First-principles data

[r2SCAN+rVV10] semi-Heusler CuMnSb (remark: not the ground state): density of states within about 0.2 eV of the Fermi level = 0.323 states/eV per atom, mean Fermi velocity = 6.430 10⁵ m/s, spin polarisation near the Fermi level = 1.32 %, largest spin moment on one atom = 4.268 μB [measured: ordered moment 3.9 μB (cubic, for Mn, 4.2 K)]
[LDA] La2RuMnO6 (Fm-3m, No. 225): lattice constant a = 7.666 Å, density = 7.810 g/cm³, mean distance to the nearest neighbour = 2.043 Å